DFT results

We ran r2SCAN+rVV10 on Si(nPr)(OMe)3 adsorbed on hydroxylated monoclinic ZrO2(-111), with 4.5 bridging OH per nm² (molecular adsorbate, areal density 0.75 nm⁻²) (remark: a bond of the surface opens) and found that its shortest bond from adsorbate O to surface Zr is 2.26 Å, its shortest bond from adsorbate Si to surface O is 1.73 Å, its shortest hydrogen bond (O-H···O, from the surface's H to the acceptor) is 1.87 Å, its largest change in Si-O bond length on adsorption is 0.197 Å, its largest change in Si-C bond length on adsorption is 0.049 Å and its largest change in C-O bond length on adsorption is 0.012 Å.